Compound	Space group	Case	Functional	Remark	Result
Mo4NbTa3	P4/mmm	Hf_Nb center, 1 in every 4 substituted	r2SCAN+SOC	-	density of states within about 0.4 eV of the Fermi level 0.773 states/eV per atom
La2Ir3CuP4	C222	Mn substituting for Ir (4-fold site), 1 in 9	r2SCAN+rVV10	-	density of states within about 0.4 eV of the Fermi level 0.342 states/eV per atom; spin polarisation near the Fermi level -2.29 %; net spin moment of the cell 4.153 μB; largest spin moment on one atom 3.859 μB
ScTi2VO6	R3	-	r2SCAN meta-GGA	doubtful: the run may have ended in a false, metastable or unconverged electronic or spin state	density of states within about 0.4 eV of the Fermi level 0.456 states/eV per atom; spin polarisation near the Fermi level 62.77 %; largest spin moment on one atom 2.099 μB
PdPt6CaSr2B2	P-1	Vac_Sr^0 center, simulation box of 36 atoms	HSE06 hybrid DFT	-	density of states within about 0.4 eV of the Fermi level 0.220 states/eV per atom
Ti5TaAl2C4	P-3m1	neutral Ti vacancy (site 1 of 3), 48-atom cell	r2SCAN+SOC	-	density of states within about 0.4 eV of the Fermi level 0.358 states/eV per atom
HfCo2Si2	I4/mmm	Mn_Co center, 1 in every 10 substituted	r2SCAN+rVV10	-	density of states within about 0.4 eV of the Fermi level 0.497 states/eV per atom
Ag5SnSe6	C2/m	-	DFT-LDA	-	density of states within about 0.4 eV of the Fermi level 0.415 states/eV per atom
Si3CSn2	Cm	-	DFT (PBEsol)	-	density of states within about 0.4 eV of the Fermi level 0.114 states/eV per atom
CuMgO2	Cmme	-	r2SCAN meta-GGA	-	density of states within about 0.4 eV of the Fermi level 0.270 states/eV per atom
BiSn3Ag4Ba2	P-4m2	Ba_Ag^0 center (site 2 of 3), simulation box of 30 atoms	r2SCAN+SOC	-	density of states within about 0.4 eV of the Fermi level 0.449 states/eV per atom
TaRuPtPd	Pmmm	-	HISS	-	density of states within about 0.4 eV of the Fermi level 0.432 states/eV per atom
Sc3Ni2In4	P-6	Ga substituting for In (11-fold site), 1 in 12	DFT (PBEsol)	-	density of states within about 0.4 eV of the Fermi level 0.425 states/eV per atom
Ga4InZn3Ca2	C222	-	HSE06 hybrid DFT	-	density of states within about 0.4 eV of the Fermi level 0.260 states/eV per atom
rock-salt ScS	Fm-3m	-	HSE12s	-	density of states within about 0.4 eV of the Fermi level 0.428 states/eV per atom
Co7Mn	Fm-3m	Vac_Co^0 center (next to 10 Co and 2 Mn), simulation box of 32 atoms	r2SCAN meta-GGA	-	density of states within about 0.4 eV of the Fermi level 0.724 states/eV per atom; spin polarisation near the Fermi level -59.05 %; net spin moment of the cell 62.62 μB; largest spin moment on one atom 3.487 μB
W3Ti2Hf3C4	P3m1	Vac_Hf^0 center (site 2 of 3), simulation box of 48 atoms	optPBE-vdW	doubtful: the cells may differ in a second way, such as a distortion that only some of them made, so their differences needn't come from the stated change	density of states within about 0.4 eV of the Fermi level 0.754 states/eV per atom